Task: estimate the PBEsol+SOC result for the L10 FeNi (1 1 0) surface (5.2 Å thick film).
Answer: electronic density of states near the Fermi level (within about 0.2 eV) 1.066 states/eV per atom, maximum local spin moment 2.921 Bohr magnetons and largest orbital moment magnitude on any atom 0.069 Bohr magnetons

Task: estimate the PBEsol result for the ZrWGe (1 0 0) surface (Pnma) (14.0 Å thick film).
Answer: electronic density of states near the Fermi level (within about 0.2 eV) 0.552 states/eV per atom

Q: What does r2SCAN give for the (100) surface of Fe3PtNi2 (Pmma) (5.5 Å film)?
A: The electronic density of states near the Fermi level (within about 0.2 eV) is 0.747 states/eV per atom, the spin polarization near the Fermi level is -72.53 % and the maximum local spin moment is 3.319 Bohr magnetons.

Task: estimate the PBEsol result for a (101) thin film of RhAu4 (approx. thickness: 10 Å, orientation: {531} (parent cubic basis), substitution: Cu for outermost Au) (remark: doubtful).
Answer: electronic density of states near the Fermi level (within about 0.2 eV) 0.842 states/eV per atom

Q: What does v2-sregTM give for the Mg3Y3PdCu2 (10-10) surface (P-62m) (6.4 Å thick film)?
A: The electronic density of states near the Fermi level (within about 0.2 eV) is 0.865 states/eV per atom.

Task: estimate the PBEsol result for the (11-20) surface of PtAuAg2 (P-6m2) (8.4 Å film).
Answer: electronic density of states near the Fermi level (within about 0.2 eV) 0.561 states/eV per atom

Q: What does vdW-DF-C09 give for the (110) surface of V3Al (Fm-3m) (8.5 Å film)?
A: The electronic density of states near the Fermi level (within about 0.2 eV) is 1.107 states/eV per atom.

Q: What does r2SCAN give for the Ba2Pt2Al (11-20) surface (R-3m) (4.4 Å thick film) (remark: doubtful)?
A: The electronic density of states near the Fermi level (within about 0.2 eV) is 0.723 states/eV per atom.

Q: What does MS1 give for the Ir3InAl2 (1 1 0) surface (P4/mmm) (6.3 Å thick film)?
A: The electronic density of states near the Fermi level (within about 0.2 eV) is 0.676 states/eV per atom.

Q: What does r2SCAN give for the Ti4CSb2 (0 0 1) surface (I4/mmm) (21.0 Å thick film)?
A: The electronic density of states near the Fermi level (within about 0.2 eV) is 0.874 states/eV per atom.

Q: What does HSEsol give for the Y3Sc2 (11-20) surface (R-3m) (5.1 Å thick film)?
A: The electronic density of states near the Fermi level (within about 0.2 eV) is 1.687 states/eV per atom.

Task: estimate the HSE06 result for YRhZn (P-62m).
Answer: electronic density of states near the Fermi level (within about 0.2 eV) 0.409 states/eV per atom